Simulation summary

We ran DFT-r2SCAN on GaP3N6 in Fdd2, no. 43 and found that its V/N is 10.9 Å3/atom. We ran r2SCAN's bands with HSE06's correction to the gap (with spin-orbit coupling) on CuCsPSe3 in P21/c, no. 14 (temperature: 300, doping: 20) and found that its calculated E_g with SOC (negative values indicate band overlap) is 2.42 eV.